DFT results

r2SCAN run on amorphous InGaZnO4, O atom (of a hydroxyl; neighbours Ga at 1.92 Å (which has 4 O), Zn at 2.16 Å (5 O); H at 0.975 Å; 0.97 Å from the defect) at interstitial H (charge +1; as a hydroxyl; nearest metals Ga at 2.3 Å, Zn at 2.4 Å, Zn at 2.6 Å, In at 2.8 Å and In at 2.8 Å) (remark: not checked against measurements; a learned potential made the glass; includes a lasting rearrangement of the glass; without the cell's charged background, about 0.2 eV higher per unit of positive charge; with the core hole its sign may differ) finished: initial-state contribution to the O 1s binding energy shift from the average over O atoms in the defect-free film = 0.54 eV, initial-state O 1s core-level binding energy shift relative to the same atom in the defect-free structure = 0.87 eV